Formula; Symmetry; Method; Theoretical bandgap energy [eV]
InSc5N6; P4/mmm, No. 123; GW (G0W0 from PBE); 1.08